First-principles data

- OH-terminated amorphous SiO<sub>2</sub> (4.1 OH nm⁻²), reaction O-H* + Mo(C6H6)2 → O-Mo(C6H6)(C6H6·H)*, 1.45 nm² cell, gas at 10 Pa: transition-state theory on rev-vdW-DF2//r2SCAN+rVV10 (remark: this method missed its lab check on sticking probabilities; a lower path may exist; a structure isn't fully relaxed; one patch of a glass that a learned potential made; the product can fall back, so it assumes a further step that takes 1 s; the slab has a lower form) log10 of the net rate per site in s⁻¹, ignoring competing reactions (150 °C) -3.7, log10 of the net rate per site in s⁻¹, ignoring competing reactions (250 °C) -5.7, log10 of the net rate per site in s⁻¹, ignoring competing reactions (350 °C) -7.0, log10 of the net rate per site in s⁻¹, ignoring competing reactions (450 °C) -8.0